{"formula": "RuIr2Te6", "sg": "C2/m, No. 12", "xc": "DFT-HSE06", "theoretical band gap [eV]": 0.00}